Calculated properties

c-BN, Co replacing B, charge +1, spin 1/2, about Cs symmetry, nucleus: N with 3 B at 1.52 to 1.56 Å and 1 Co at 1.74 Å, 1.74 Å from the atom with the most spin | PBEsol on HSE06 geometries | ¹⁴N isotropic hyperfine coupling constant: 6.11 MHz | ¹⁴N anisotropic hyperfine constant b (A∥ = a + 2b): 8.09 MHz | ¹⁴N NQCC: -0.69 MHz | Voronoi spin population of the atom: 0.127 electrons
wurtzite AlN in P63mc, Ca on Al's site next to a vacancy of N, charge +1, spin 1/2, about Cs symmetry, nucleus: N with 4 Al at 1.85 to 1.91 Å, 1.85 Å from the atom with the most spin, mean of 2 alike | r2SCAN on HSE06 geometries (remark: in a test radical the isotropic part was over 25% off the all-electron value) | ¹⁴N isotropic hyperfine coupling constant: 9.13 MHz | ¹⁴N anisotropic hyperfine constant b (A∥ = a + 2b): 2.03 MHz
wurtzite GaN in #186, Zn–F complex (Zn_Ga–F_N), charge 0, spin 1/2, about C1 symmetry, nucleus: N with 4 Ga at 1.94 to 1.96 Å, 1.96 Å from the atom with the most spin, the higher in isotropic coupling's size of 2 such | PBEsol on HSE06 geometries (remark: this charge is never the stable one) | ¹⁴N isotropic hyperfine coupling constant: 27.6 MHz | ¹⁴N anisotropic hyperfine constant b (A∥ = a + 2b): 2.62 MHz | ¹⁴N NQCC: -0.14 MHz | Voronoi spin population of the atom: 0.062 electrons